When monoclinic Cu1 Li2 S4 Sb1 (Pc) (under biaxial strain of +1% in the (001) plane) is calculated with PBEsol+D3(BJ), the computed smallest direct gap is 0.857 eV.
We ran r²SCAN on rhombohedral In4 Rh3 (R-3m) and found that its formation energy is -0.48 eV per atom.
Experiment gives Ti0.5Nb0.5 (alloy) a Debye temperature of 236 K (calorimetric, read from smoothed curve through measured alloy data). We ran GGA-PBEsol on orthorhombic Nb1 Ti1 (Pmmn) and found that its elastic Debye temperature is 196.1 K.
When MgCd3SeSTe2 (Cm) is calculated with r²SCAN, the volume is 30.3 Å³ per atom.
We ran HSE on AlHf2NbO8 (I-4m2) (-2.4% biaxial strain in the (001) plane, other dimensions held) and found that its mean distance to the nearest neighbour is 1.813 Å, its shortest distance from O to its first shell of neighbours is 1.740 Å and its longest distance from O to its first shell of neighbours is 1.796 Å.
When a 2D sheet of Pt1 S6 Sn2 is calculated with HSE, the ionization potential is 7.02 eV.
We ran DFT-LDA on rhombohedral H1 I1 S1 Ti1 (R3m) and found that its hole mass (harmonic mean over directions) is 1.496 m_e.
We ran r²SCAN on TaNb2Cu2Al7 (Cm) and found that its density of states within about 0.4 eV of the Fermi level is 0.506 states/eV per atom.
We ran HSE06+BSE on monoclinic Ba2 La1 Nb1 O6 (C2/m) (remark: doubtful) and found that its binding energy of the lowest direct exciton is 0.628 eV and its refractive index at 589 nm with excitons is 2.232.
When monoclinic Cd1 Ga4 S7 (C2/c) is calculated with GGA-PBEsol, the mean electron effective mass is 0.17 electron masses.
When tetragonal Au1 H3 K1 (I4/mmm) is calculated with GW (G0W0 from r2SCAN), the computed band gap is 2.96 eV.
When hexagonal Ag1 C2 Li1 (P-6m2) (under biaxial strain of +1.5% in the (0001) plane) is calculated with GGA-PBEsol, the hole mass (harmonic mean over directions) is 1.324 m_e, the energy relative to the unstrained cell is 0.244 meV/atom and the mean in-plane stress, positive in tension is 0.785 GPa.
We ran MACE-MPA-0+D3(BJ) (machine-learned potential) on rhombohedral Cd3 Se2 Te3 Zn2 (R3m) and found that its formation energy is -0.45 eV per atom.
When monoclinic Cd2 Cs1 H3 O10 S2 (C2/m) (fixed CsH3Cu2S2O10 cell) is calculated with SevenNet-0 (machine-learned potential), the bulk modulus is 26 GPa.
When trigonal Pt2 S2 Se4 Ti1 (P-3m1) (under biaxial strain of +1% in the (0001) plane) is calculated with GFN1-xTB (tight binding) (remark: doubtful: it relaxed to a cell whose proportions differ from the given one's by over 8%), the volume is 18.2 Å³ per atom.
When rhombohedral S12 W1 Y6 (R-3) (under biaxial strain of -0.8% in the (0001) plane) is calculated with r²SCAN, the hole mass (harmonic mean over directions) is 0.650 m_e, the energy relative to the unstrained cell is 1.279 meV/atom and the mean in-plane stress, positive in tension is -1.063 GPa.
When Sc5Ag4Li (P4/mmm) is calculated with GGA-PBEsol, the lowest optical phonon at the zone centre (negative if imaginary) is 50.18 cm⁻¹.
We ran EAM (force field) on tetragonal Fe1 Pd2 Pt5 (I4/mmm) (at 1.5 GPa) and found that its volume is 14.3 Å³ per atom.
When orthorhombic Fe1 Nb8 (Fmmm) is calculated with MACE-MPA-0 (machine-learned potential), the volume is 17.5 Å³ per atom.
When tetragonal Ge1 In4 Sb2 Se1 (I-42m) is calculated with GGA-PBEsol, the volume is 32.0 Å³ per atom.
We ran rVV10 on monoclinic CrCl2 (chromium(II) chloride) (P2_1) and found that its net magnetic moment is 0.00 μB per atom.
As measured, Hf5Ge3 (D8_8, P63/mcm) at ambient pressure has a = 7.941, c = 5.542 Å. We ran r²SCAN on Hf5Ge3 (P63/mcm) (at 8 GPa) and found that its lattice constant a is 7.820 Å, its lattice constant c is 5.418 Å, its density is 12.85 g/cm³, its mean distance to the nearest neighbour is 2.687 Å, its shortest distance from Ge to its first shell of neighbours is 2.679 Å and its longest distance from Ge to its first shell of neighbours is 3.206 Å.
We ran GGA-PBEsol on a 2D sheet of S1 Sb4 Se1 Te4 (uniaxial Δa/a0 = +2% at fixed transverse dimensions, with a the shortest lattice vector) (remark: doubtful) and found that its ionization potential is 5.00 eV.
We ran HSE on Pb2Hg2S3Te (R3m) and found that its volume is 32.6 Å³ per atom.
When orthorhombic Ba2 Co1 N2 Zn1 (Pmmm) is calculated with HSE, the density of states within about 0.4 eV of the Fermi level is 0.194 states/eV per atom and the largest spin moment on one atom is 1.783 μB.
When ScTiHfN (P-3m1) is calculated with PET-MAD-S 1.6 (machine-learned potential), the formation energy is -1.04 eV per atom.
We ran GGA-PBEsol on CoNiCu3 (Fmm2) (I4mm order) and found that its density of states within about 0.4 eV of the Fermi level is 0.710 states/eV per atom, its spin polarisation near the Fermi level is -47.36 % and its largest spin moment on one atom is 1.623 μB.
We ran GGA-PBEsol on cubic Co4 Mn1 Ti1 (F-43m) (under biaxial strain of +3% in the (001) plane) and found that its density is 7.818 g/cm³, its mean distance to the nearest neighbour is 2.425 Å, its shortest distance from Co to its first shell of neighbours is 2.306 Å, its longest distance from Co to its first shell of neighbours is 2.382 Å and its strain normal to the (001) plane is -2.756 %.
When ScMnPb (P4/nmm) is calculated with GGA-PBEsol, the computed band gap is 0.00 eV.
When orthorhombic Ga2 In1 Sc1 Se6 (Imm2) is calculated with GGA-PBEsol, the volume is 24.6 Å³ per atom.
We ran GGA-PBEsol on tetragonal Cu2 Mn1 Pt1 (I4/mmm) (magnetic configuration: parallel) and found that its net magnetic moment is 1.02 μB per atom.
When triclinic C3 Te8 (P-1) (at 1 GPa) is calculated with HSE06+D3, the computed band gap is 0.72 eV.